DFT results

crystal; space group; functional; result
gunningite (ZnSO4·H2O); -; r2SCAN; "⟨q_Bader⟩(Zn) 1.48 e; ⟨q_Bader⟩(H) 0.66 e; ⟨q_Bader⟩(S) 4.10 e; ⟨q_Bader⟩(O) -1.38 e"
Ba2Ni5Sn4; C2/m; r2SCAN; "⟨q_Bader⟩(Ba) 1.24 e; ⟨q_Bader⟩(Ni) -0.36 e; ⟨q_Bader⟩(Sn) -0.17 e"
Sc4CuAu3; R-3m; r2SCAN; "⟨q_Bader⟩(Sc) 1.63 e; ⟨q_Bader⟩(Cu) -1.06 e; ⟨q_Bader⟩(Au) -1.82 e"
IrCu7Zn3; Cm; r2SCAN; "⟨q_Bader⟩(Ir) -0.80 e; ⟨q_Bader⟩(Cu) -0.01 e; ⟨q_Bader⟩(Zn) 0.28 e"
Ta2NbS6; C2/m; r2SCAN+rVV10; "⟨q_Bader⟩(Ta) 2.03 e; ⟨q_Bader⟩(Nb) 1.68 e; ⟨q_Bader⟩(S) -0.96 e"
Rh2SeSBr2; Cm; r2SCAN+rVV10; "⟨q_Bader⟩(Rh) 0.51 e; ⟨q_Bader⟩(Se) -0.02 e; ⟨q_Bader⟩(S) -0.28 e; ⟨q_Bader⟩(Br) -0.36 e"
La3BiN; P-1; r2SCAN+rVV10; "⟨q_Bader⟩(La) 1.13 e; ⟨q_Bader⟩(Bi) -1.64 e; ⟨q_Bader⟩(N) -1.76 e"
CaAu4Si; Cmcm; r2SCAN; "⟨q_Bader⟩(Ca) 1.46 e; ⟨q_Bader⟩(Au) -0.55 e; ⟨q_Bader⟩(Si) 0.73 e"
Sr5Zn3; P4/mmm; r2SCAN; "⟨q_Bader⟩(Sr) 1.04 e; ⟨q_Bader⟩(Zn) -1.73 e"
CoPdSb4; P2/m; r2SCAN; "⟨q_Bader⟩(Co) -0.27 e; ⟨q_Bader⟩(Pd) -0.55 e; ⟨q_Bader⟩(Sb) 0.20 e"
gamma-Ag2WO4; Fd-3m; r2SCAN; "⟨q_Bader⟩(Ag) 0.75 e; ⟨q_Bader⟩(W) 2.89 e; ⟨q_Bader⟩(O) -1.10 e"
Ca3(PO4)2; Amm2; r2SCAN; "⟨q_Bader⟩(Ca) 1.64 e; ⟨q_Bader⟩(P) 3.86 e; ⟨q_Bader⟩(O) -1.58 e"
CaLa2TiO6; R-3; r2SCAN; "⟨q_Bader⟩(Ca) 1.54 e; ⟨q_Bader⟩(La) 2.12 e; ⟨q_Bader⟩(Ti) 2.34 e; ⟨q_Bader⟩(O) -1.35 e"
Rb3NaBe2H8; P-3m1; r2SCAN; "⟨q_Bader⟩(Rb) 0.81 e; ⟨q_Bader⟩(Na) 0.84 e; ⟨q_Bader⟩(Be) 1.62 e; ⟨q_Bader⟩(H) -0.81 e"
C12H10O2S2; P21/c; r2SCAN+rVV10; "⟨q_Bader⟩(C) 0.07 e; ⟨q_Bader⟩(H) 0.06 e; ⟨q_Bader⟩(O) -1.17 e; ⟨q_Bader⟩(S) 0.41 e"
C8H7BrO4; P2_1/c; r2SCAN+rVV10; "⟨q_Bader⟩(C) 0.51 e; ⟨q_Bader⟩(H) 0.08 e; ⟨q_Bader⟩(O) -1.18 e; ⟨q_Bader⟩(Br) 0.05 e"